First-principles data

CSi₃ (#164), uniaxially strained by +3% along [112̄0] by vdW-DF2 -> electronic DOS in a window of about ±0.2 eV centered on the Fermi energy 0.096 states/eV per atom, ΔE vs. the undeformed cell 6.808 meV/atom, uniaxial stress σ (positive in tension) 4.745 GPa
InIrRhTi (#119), -0.5% equibiaxial strain in (001) by HSE06 -> electronic DOS in a window of about ±0.2 eV centered on the Fermi energy 0.230 states/eV per atom, mean Fermi velocity ⟨v_F⟩ 8.025 10⁵ m/s, ΔE vs. the undeformed cell 0.727 meV/atom, mean in-plane stress (negative in compression) -1.562 GPa
ScZrN (P-6m2), -1.5% biaxial strain in the (11-20) plane by r2SCAN -> electronic DOS in a window of about ±0.2 eV centered on the Fermi energy 0.329 states/eV per atom, ΔE vs. the undeformed cell 6.314 meV/atom, mean in-plane stress (negative in compression) -4.335 GPa
Ta2Zr2VN5 (P-6m2), on the lattice of Ta2Nb2VN5 by SCAN -> electronic DOS in a window of about ±0.2 eV centered on the Fermi energy 0.362 states/eV per atom
Ta2C (R-3m) by TPSS -> electronic DOS in a window of about ±0.2 eV centered on the Fermi energy 0.624 states/eV per atom, mean Fermi velocity ⟨v_F⟩ 3.745 10⁵ m/s
CN₃Ta₂Ti₂ (#156) by HSE06 -> electronic DOS in a window of about ±0.2 eV centered on the Fermi energy 0.216 states/eV per atom, electron spin polarization in an energy window around E_F 52.99 %, maximum local spin moment 0.614 μ_B
niobium (Nb) by HSE06 -> electronic DOS in a window of about ±0.2 eV centered on the Fermi energy 1.200 states/eV per atom, mean Fermi velocity ⟨v_F⟩ 7.000 10⁵ m/s
AgAl₂B₆ (#191) by PBEsol -> electronic DOS in a window of about ±0.2 eV centered on the Fermi energy 0.193 states/eV per atom
AlInSe₂Te (#8), -0.8% equibiaxial strain in (001) by r2SCAN+rVV10 -> electronic DOS in a window of about ±0.2 eV centered on the Fermi energy 0.056 states/eV per atom, ΔE vs. the undeformed cell 1.331 meV/atom, mean in-plane stress (negative in compression) -1.027 GPa
Co₃NiRh₂Ti₂ (#69), +2.4% strain along [001], no Poisson relaxation by r2SCAN -> electronic DOS in a window of about ±0.2 eV centered on the Fermi energy 0.936 states/eV per atom, ΔE vs. the undeformed cell 7.346 meV/atom, uniaxial stress σ (positive in tension) 7.848 GPa
C₂HfN₂Ti₃ (#65) by HISS -> electronic DOS in a window of about ±0.2 eV centered on the Fermi energy 0.253 states/eV per atom
Bi₂CdPb (#122) by r2SCAN -> electronic DOS in a window of about ±0.2 eV centered on the Fermi energy 0.165 states/eV per atom
AgAlF₆Rb (#5), using the RbAgGaF₆ cell parameters by HSE06 (remark: doubtful: the average over energy may be far from the value at the Fermi level itself, and can even change the other way) -> electronic DOS in a window of about ±0.2 eV centered on the Fermi energy 0.550 states/eV per atom
AsAuCu₂Te₄ (#121) by HSE03 -> electronic DOS in a window of about ±0.2 eV centered on the Fermi energy 0.106 states/eV per atom
MoCu3Zn2 (P4/mmm) by HSE06 -> electronic DOS in a window of about ±0.2 eV centered on the Fermi energy 0.347 states/eV per atom
Ba₂Cu₃P (#25), using the Ba₂Pd₃P cell parameters by LDA -> electronic DOS in a window of about ±0.2 eV centered on the Fermi energy 0.432 states/eV per atom
NPSc₂ (#166) by r2SCAN -> electronic DOS in a window of about ±0.2 eV centered on the Fermi energy 0.139 states/eV per atom, directionally averaged bare plasma frequency 3.147 eV, unscreened plasma energy in the basal plane 3.418 eV, ω_p ∥ c 2.520 eV, ρ_0λ averaged over transport directions 32.74 10⁻¹⁶ Ω m², ρλ perpendicular to the c-axis 28.51 10⁻¹⁶ Ω m²
Fe2Co (P-3m1), +1.5% biaxial strain in the (0001) plane by LDA -> electronic DOS in a window of about ±0.2 eV centered on the Fermi energy 0.573 states/eV per atom, electron spin polarization in an energy window around E_F -26.67 %, maximum local spin moment 2.627 μ_B
Hf2GeN (P63/mmc) by WC -> electronic DOS in a window of about ±0.2 eV centered on the Fermi energy 0.347 states/eV per atom
Co₄HfNbSi₄ (#65), uniaxially strained by +2.4% along [100] by v2-sregTM -> electronic DOS in a window of about ±0.2 eV centered on the Fermi energy 0.486 states/eV per atom
Al₂CoCuNi (#156) by HSE06 -> electronic DOS in a window of about ±0.2 eV centered on the Fermi energy 0.372 states/eV per atom, G_Hill 54.83 GPa, Young's modulus (Voigt–Reuss–Hill average) 145.9 GPa, elastic stiffness c11 230.6 GPa, elastic stiffness c12 118.0 GPa, elastic stiffness c13 78.75 GPa
IrPt₃Si₂ (#8) by PBEsol (remark: doubtful: it relaxed to a cell whose proportions differ from the given one's by over 8%) -> electronic DOS in a window of about ±0.2 eV centered on the Fermi energy 0.185 states/eV per atom, G_Hill 94.43 GPa, Young's modulus (Voigt–Reuss–Hill average) 251.3 GPa, directionally averaged bare plasma frequency 5.874 eV, unscreened plasma energy in the basal plane 5.937 eV, ω_p ∥ c 5.745 eV
ScZrNi2 (Fm-3m), on the lattice of ScZrRu2 by AM05 -> electronic DOS in a window of about ±0.2 eV centered on the Fermi energy 0.907 states/eV per atom, mean Fermi velocity ⟨v_F⟩ 3.808 10⁵ m/s, maximum local spin moment 0.001 μ_B
Rh₃Zn (#221) by HSE06 -> electronic DOS in a window of about ±0.2 eV centered on the Fermi energy 0.653 states/eV per atom, mean Fermi velocity ⟨v_F⟩ 5.499 10⁵ m/s